rev-vdW-DF2 gives SbAs3Se6 (space group P21/m) (+0.8% uniaxial strain along [100]) a hole mass (harmonic mean over directions) of 0.521 m_e, an energy relative to the unstrained cell of 0.161 meV/atom and a uniaxial stress, positive in tension of 0.273 GPa.

PBEsol gives Ca₃SO₆ (space group R3̄, No. 148) (keeping the Ca₃SeO₆ lattice) a hole mass (harmonic mean over directions) of 2.477 m_e, a shear modulus (Hill average) of 47.33 GPa, a Young's modulus (Hill average) of 119.7 GPa, an elastic constant C11 of 158.5 GPa and an elastic constant C12 of 44.34 GPa.

PBEsol gives NaAgF2 (space group Pmma) a hole mass (harmonic mean over directions) of 1.907 m_e.

r2SCAN+D3(BJ) predicts that C₂Cl₄N₃P (space group Cmcm, No. 63) (ε_biax = -0.5% in the (001) plane) has a hole mass (harmonic mean over directions) of 1.743 m_e, an energy relative to the unstrained cell of 0.101 meV/atom and a mean in-plane stress, positive in tension of -0.193 GPa.